Simulation summary

Formula & Space group & Case & Method & Remark & Result \\
\hline
aqueous complex formation ([Cu(H$_{2}$O)$_{6}$]^2+ + C$_{6}$H$_{5}$O$_{3}$^- = [Cu(C$_{6}$H$_{5}$O$_{3}$)(H$_{2}$O)$_{4}$]^+ + 2 H$_{2}$O) & - & ligand, in any protonation state: maltolate & PBE0-D3(BJ)/SMD//B3LYP-D4 with no outer waters & the same calculation in ωB97M-V/SMD missed its lab check; the method's mean absolute error on like measurements is 10.0 log units & log10 of the complex formation constant at 25 °C 19.9 \\
Si2N2O & Cmc21 & Cr on Si's site, charge -1, spin 3/2, about C1 symmetry, nucleus: Cr with 1 O at 1.84 Å and 3 N at 1.91 to 1.92 Å, part of the defect and with the most spin & r2SCAN on HSE06 geometries & transition-metal guests' couplings missed their lab check; the orbital term is left out, and may be large; in a test radical the isotropic part was over 25% off the all-electron value & ⁵³Cr isotropic hyperfine parameter a 20.5 MHz; b(⁵³Cr) (hyperfine convention A∥ = a$_{iso}$ + 2b) -3.06 MHz \\
oxygen vacancy in 4:1:1 amorphous In-Ga-Zn oxide (In:Ga:Zn cation ratio) & - & 7-site average, local environment of the O site: 4 In & DFT-HSE06 & a learned potential made the glass; not checked against measurements; the RPA puts such levels lower in energy; some of its traps are shallow in r2SCAN, and may ionise in a larger cell; leaves out sites that trap nothing; at some sites another trap is over 1 eV lower & (2+/0) charge transition level below the CBM -0.51 eV; E$_{c}$ − E$_{t}$(+2/0), both charges kept at one site -0.12 eV \\
a-InGaO (In:Ga = 1:1) & - & In atom (with a share of the trapped electrons; neighbours O at 2.08, 2.10, 2.15 and 2.20 Å; nearest metal In at 2.77 Å; 2.77 Å from the defect) at interstitial H (charge -1; as a hydroxyl; nearest metals Ga at 2.5 Å, In at 2.5 Å, In at 2.7 Å, In at 2.7 Å and In at 2.8 Å) & HSE06 ΔSCF on r2SCAN geometries & not checked against measurements; a learned potential made the glass; it may ionize in a larger cell; metals trap two of the electrons, and in HSE06 such forms are almost never as stable as charge +1; includes a lasting rearrangement of the glass; without the cell's charged background, about 0.2 eV higher per unit of positive charge & E$_{B}$(In 3d) − ⟨E$_{B}$(In 3d, defect-free film)⟩ -0.39 eV \\
decomposition of *(CH₃)₂NNH₂ to *N(CH₃)₂ and *NH₂ on CO-modified Ir(111) (CO coverage 7.8 nm⁻²) & - & in-plane cell area 1.03 nm² & harmonic transition-state theory on rev-vdW-DF2 & this method missed its lab check on clean surfaces' barriers; the layer rearranges into a higher form than its reference, and a lower one may exist; any barrier to entering the layer is left out; may be too fast, as any rise to the separated fragments isn't counted & log10 of the probability of reaction per impinging gas molecule at 300 °C, provided the layer does not block it -0.9 \\
ordered Hf$_{0.5}$Zr$_{0.5}$O$_{2}$ & Pc, No. 7 & defect pair of an oxygen monovacancy and a strontium atom occupying a hafnium lattice site, polar orthorhombic phase, alternating Hf/Zr (001) layers, charge state -2, O site coordinated by 2 Hf (2.04–2.13 Å) and 1 Zr (2.17 Å) & DFT-r2SCAN & such values missed their lab check & initial-state ΔBE(O 1s) vs. defect-free crystal (single atom at r = 2.4 Å from defect center) -0.69 eV; initial-state ΔBE(O 1s) vs. defect-free crystal (single atom at r = 2.6 Å from defect center) -0.56 eV; oxygen 1s initial-state core-level shift (CLS) in binding energy with respect to the pristine crystal, for the one atom with the lower value among 2 inequivalent types 2.7 Å from the center of the defect -0.66 eV; initial-state chemical shift of the oxygen 1s binding energy, referenced to the perfect lattice, for the atom with the higher value of 2 distinct kinds lying 2.7 Å from the centre of the defect -0.10 eV; initial-state ΔBE(O 1s) vs. defect-free crystal (single atom at r = 2.9 Å from defect center) -0.70 eV; initial-state ΔBE(O 1s) vs. defect-free crystal (single atom at r = 3.0 Å from defect center) -0.06 eV \\
the gas-phase ion-pair formation e⁻ + Ti(vinyl)(NMe2)3 → Ti(NMe2)3⁺ + C2H3⁻ + e⁻ & - & - & ωB97M-V//ωB97X-D3(BJ) & not checked against measurements & 0 K thermochemical threshold energy 8.14 eV \\
SiCl₄ + (CH₃)₂NNH₂ → SiCl₃NHN(CH₃)₂ + HCl (gas-phase protonolysis) & - & - & ωB97X-D3(BJ) & - & r_Si–N (new bond in product 1) 1.68 angstrom; Mayer bond index for the Si-N bond formed in the first product 1.29; Hirshfeld partial charge on the Si atom of the first product 0.37 e; r(H–Cl) for the bond formed in the second product 1.28 angstrom; Mayer bond index for the H-Cl bond formed in the second product 0.99 \\